Calculated properties

HfSn₂SiO₈ (Pmmm) by r2SCAN-L (remark: doubtful: it includes the strain energy of another functional's geometry) -> energy relative to the Immm order 61.88 meV/atom
CaMg2S3 (C2/c) by HSE06 -> energy relative to the Immm order -1.440 meV/atom
NaIn₂Br₃ (Immm), Imm2 ordering by LDA (remark: doubtful: it includes the strain energy of another functional's geometry) -> energy relative to the Immm order -0.220 meV/atom
SrCa₂Te₃ (C2/m), C2/m ordering by optPBE-vdW -> energy relative to the Immm order -2.693 meV/atom
Ba₂SrO₃ (Immm), Imm2 ordering by HSE06 -> energy relative to the Immm order 0.000 meV/atom